DFT results

amorphous silicon oxyfluoride (SiOF) whose F atomic fraction is 7% (represented by Si36F8O68), one Xe atom by transition-state theory on r²SCAN on r²SCAN+rVV10 geometries (remark: not checked against measurements; the glass is a bond-switching model; uncertain by an order of magnitude or more; a real film may be far more permeable) -> log10 of the permeability in mol/(m s Pa) (dilute gas, 25 °C, median over 5 cells) -45.5, log10 of the permeability in mol/(m s Pa) (dilute gas, 200 °C, median over 5 cells) -34.0, log10 of the permeability in mol/(m s Pa) (dilute gas, 400 °C, median over 5 cells) -28.2, log10 of the permeability in mol/(m s Pa) (dilute gas, 900 °C, median over 5 cells) -22.2
α-In2Se3-type monolayer of Ga2Se3 at the transition state of uniform reversal with its dipole opposite to the polar form's, the polar form is taken with its fourfold metal below and sixfold above, in an applied vertical field D/ε0, positive upward, atoms held fixed by r²SCAN+rVV10 (remark: not checked against measurements) -> energy relative to its polar form at 2 V/nm 16.76 meV per 5-atom cell
AlN (wurtzite), Dy content 4.17% of cation sites, stress-free, one quasi-random Al46Dy2N48 cell, single domain by DFT-LDA (remark: the same calculation in r2SCAN+rVV10 missed its lab check) -> piezoelectric constant d33 6.9 pm/V, piezoelectric constant d31 -2.9 pm/V, piezoelectric constant d15 -3.6 pm/V, piezoelectric constant d33,f of a clamped film (along c) 4.96 pm/V
hydrogenated amorphous silicon carbonitride (SiCN:H) with 39% H (modelled as Si36N22C28H54), reaction Si-H + NH3 → Si-NH2 + H2 of one molecule with one Si-H bond, at one 1.49 Å bond picked for a low product, with the attacked Si bonded to 1 H, 2 N and 1 C, and the leaving H to 1 Si by r²SCAN on r²SCAN+rVV10 geometries (remark: barely checked against measurements; the glass is a bond-switching model; other bonds change too; probably about 0.2 eV too low, to judge by coupled cluster on molecules) -> transition-state energy (relative to the free gas and the empty glass) 1.40 eV, activation barrier (from the molecule's lowest state beside the bond) 1.45 eV
cubic diamond (C), defect pair of substitutional O and substitutional O, charge -2, atom: O with 2 C at 1.36 to 1.37 Å, part of the defect by HSE06 ΔSCF on r²SCAN geometries (remark: such values missed their lab check) -> core-level O 1s binding-energy shift (relative to interstitial O at charge 0) -2.13 eV
cyclo[CCHCH(O)CHCH]* on Ir(211) by RPBE//rev-vdW-DF2 (remark: the same calculation in rev-vdW-DF2 missed its lab check) -> formation energy (against H2O(g), CH4(g) and H2(g)) 7.04 eV
Si(100)-(2×1), with one H on each dimer atom, etch step (*Si)2SiF2 + HF(g) + H2O(g) → (*Si)SiF3 + *SiH + H2O(g) (HF breaking the Si-Si back bond, with H2O as the proton's relay; once the site has reacted with 1 HF), 1.18 nm² cell by transition-state theory on rev-vdW-DF2//r²SCAN+rVV10 (remark: r2SCAN+rVV10 missed its lab check on barriers) -> log10 of the rate constant of crossing the barrier in s⁻¹ (from the adsorbed state, 25 °C) -8.6, log10 of the rate constant of crossing the barrier in s⁻¹ (from the adsorbed state, 250 °C) -0.3, log10 of the rate constant of crossing the barrier in s⁻¹ (from the adsorbed state, 600 °C) 4.2
vacancy-compensated Lu-doped Pca2₁ ZrO2, Lu on 18.8% of cation sites and vacancies on 4.69% of O sites, stress-free, one quasi-random Zr26Lu6O61 cell, single domain, axis 1 the long one and 3 along the polarization as counted from fluorite by r²SCAN+rVV10 (remark: not checked against measurements; the polar phase is strongly distorted; functionals disagree widely) -> piezoelectric constant e33 -0.05 C/m²
Zr-doped wurtzite AlN with Zr on 6.25% of cation sites and charge-compensating vacancies on 2.08% of cation sites, (0001) film at -1% biaxial strain, one quasi-random Al44Zr3N48 cell, single domain by r2SCAN meta-GGA (remark: not checked against measurements) -> elastic constant C11 384 GPa, elastic constant C12 154 GPa, elastic constant C13 112 GPa, elastic constant C33 338 GPa, elastic constant C44 110 GPa
aqueous cleavage of the Si-O bond of Si(OSi(OH)3)F2-OSi(OH)3 (a cluster model of SiO2) by HF with H3O⁺, 3 further explicit waters, etchant at 1 mol/L, its parts already together, an alternative to the lowest path found, associative path by ωB97M-V/C-PCM//B3LYP-D4 (remark: this method missed its lab check) -> Gibbs energy barrier at 25 °C (largest rise from the reactants or any minimum reached first) 53.8 kJ/mol
otherwise H-terminated Ge(110), reaction AsH2C(CH3)3(g) → AsHC(CH3)3* + H* (dissociative adsorption) at two bonded surface atoms (bare Ge and bare Ge), 1.36 nm² cell by transition-state theory on r²SCAN+rVV10 (remark: this method missed its lab check on barriers) -> log10 of the rate constant of crossing the barrier in s⁻¹ (from the adsorbed state, 300 °C) 7.2, log10 of the rate constant of crossing the barrier in s⁻¹ (from the adsorbed state, 400 °C) 8.1, log10 of the rate constant of crossing the barrier in s⁻¹ (from the adsorbed state, 500 °C) 8.7
reactant complex of the gas-phase protolysis Co(tmeda)Cl2 + N2H4 → Co(NH2NH)(tmeda)Cl + HCl, quartet; tmeda: tetramethylethylenediamine by ωB97X-D3(BJ) -> Co-Cl distance (bond that the reaction breaks) 2.31 Å, Co-Cl Mayer bond order (bond that the reaction breaks) 0.71, H-N distance (bond that the reaction breaks) 1.02 Å, H-N Mayer bond order (bond that the reaction breaks) 0.97, Co-N distance (bond that the reaction forms) 2.17 Å, Co-N Mayer bond order (bond that the reaction forms) 0.41